Calculated properties

formula & case & method & remark & result \\
\hline
reaction Hf(CH3)2Cp2* → Hf(CH3)2(Cp)* + (Cp)* on Si-terminated HfSi(210) (axes b < c < a) & - & rev-vdW-DF2 & DFT didn't follow the whole path & Hf-C distance in the transition state (breaking bond) 2.50 Å; magnitude of the transition state's imaginary frequency (rigid slab) 49 cm-1; net Bader charge on the adsorbate in the transition state -0.21 e; zero-point correction to the forward barrier -0.04 eV \\
decomposition of adsorbed SiClOCH(CH3)2 to adsorbed CH3CH(CH3)O and adsorbed SiCl on Si/Ti-terminated Ti5Si3(0001) & - & RPBE//rev-vdW-DF2 & the program warned about an electronic state; the barrier may be too low, as DFT didn't follow the whole path & activation barrier from the adsorbed reactant 0.49 eV \\
α-cristobalite SiO2(101) with 4.9 single silanols per nm² & O atom (in C4H12NO3Si; bonded to H and O; donating an H bond to O) of the adsorbed product of the step O-SiH2(NEt2)* + O3 → O-SiH2(NEtCHMe-OOOH)* (earlier: SiH2(NEt2)2 binds at O-H and loses NEt2 as HNEt2), coverage 0.61 per nm² & r2SCAN ΔSCF on r2SCAN+rVV10 geometries & not checked against measurements; the product may have lower forms; less sure, as electrons probably drifted into a level that the hole pulls down & core-level O 1s binding-energy shift (relative to O bonded to O in gaseous O3) -2.35 eV; final-state (screening) part of the O 1s shift (relative to O bonded to O in gaseous O3) -1.45 eV \\
clean Pt(111) surface & Cl atom (in AlCl2; bonded to Al, and to Pt of the surface) of the adsorbed product of the step AlCl3 → AlCl2* + Cl*, coverage 0.94 per nm² & RPBE ΔSCF on r2SCAN+rVV10 geometries & not checked against measurements; the program warned about the relaxation's electronic state; the product may have lower forms & core-level Cl 2p3/2 binding-energy shift (relative to Cl bonded to Al in gaseous AlCl3, after adding the adsorbate-free surface's work function) -2.66 eV \\
6-fold site of α-AlF3(01-12) & reaction Al(HCOO)2* + F* → Al vacancy + AlF(HCOO)2(g) at a top Al atom (originally bonded to 6 F), 1.92 nm² cell & HSE06-D3(BJ)//r2SCAN+rVV10 & not checked against measurements; a state may be metastable & desorption energy of the etch product 6.29 eV \\
gaseous ScCl2(NHtBu) & name: (tert-butylamido)dichloroscandium & binary-encounter-Bethe (BEB) theory on G0W0 levels//ωB97X-D3(BJ) & not checked against measurements & total electron-impact ionization cross section at 10 eV 0.0679 Å²; total electron-impact ionization cross section at 12 eV 0.559 Å²; total electron-impact ionization cross section at 15 eV 3.56 Å²; total electron-impact ionization cross section at 20 eV 9.32 Å²; total electron-impact ionization cross section at 30 eV 17.2 Å²; total electron-impact ionization cross section at 50 eV 23.3 Å² \\
zircon (ZrSiO4) & La on the Zr site (La_{Zr}), charge +1, spin 1, about C1 symmetry, nucleus: Zr with 8 O at 2.05 to 2.31 Å, 2.11 Å from the atom with the most spin & PBEsol on HSE06 geometries & the defect's images may have set the spin's place & quadrupole coupling eQVzz/h of ⁹¹Zr -27.5 MHz; net spin on the atom (in its Voronoi cell) -0.010 electrons \\
bare (111) face of Cu2O & Mo atom (bonded to 6 C, and to 2 Cu of the surface) of intact adsorbed Mo(CO)6, coverage 0.81 per nm² & HSE06 ΔSCF on r2SCAN+rVV10 geometries & not checked against measurements; another termination may be more stable; the surface is metastable, as it has a lower form; partly dissociated, with a bond stretched by over 18%; includes a rearrangement of the slab; a bond of the surface opens; less sure, as electrons probably drifted into a level that the hole pulls down; less sure for a transition metal in a compound & core-level Mo 3d5/2 binding-energy shift (relative to Mo bonded to 6 C in gaseous hexacarbonylmolybdenum) -0.73 eV \\